formula, case, functional, remark, energy of the transition state relative to the gas-phase reactant [eV]
elementary step CH3CH(CH3)OH* → CH3C(CH3)OH* + H* on F-covered Mo(110) with 10.7 preadsorbed F atoms per nm², 1.12 nm² cell, optB88-vdW//rev-vdW-DF2, "the same calculation in rev-vdW-DF2 missed its lab check on clean surfaces' barriers; the layer has a lower arrangement that the search missed; the barrier may be too high, as the path starts above the reactants' lowest state; the barrier may be too low, as DFT didn't follow the whole path; any barrier to entering the layer is left out", 0.05
decomposition of HCOOH* to COOH* + H* over Ru(0001) in the presence of coadsorbed cyclopentadienyl (Cp) at 1.3 nm⁻², 1.59 nm² cell, r2SCAN+rVV10//rev-vdW-DF2, the same calculation in rev-vdW-DF2 missed its lab check on clean surfaces' barriers; any barrier to entering the layer is left out, -0.90